First-principles data

With DFT-LDA, we obtain for CoPt5 [P-62m] a density of states within about 0.2 eV of the Fermi energy of 1.577 states/eV per atom, a degree of spin polarisation around E_F of -30.71 % and a largest local spin magnetic moment μ_spin of 1.997 Bohr magnetons.
With GGA-PBEsol, we obtain for NbMo3 [Fm-3m] a density of states within about 0.2 eV of the Fermi energy of 0.528 states/eV per atom, a mean carrier speed at the Fermi energy of 6.824 10⁵ m/s, a modulus of rigidity (Hill average) of 111.7 GPa, a VRH Young's modulus of 292.8 GPa, an elastic stiffness constant C11 of 461.7 GPa and an elastic stiffness constant C12 of 154.4 GPa.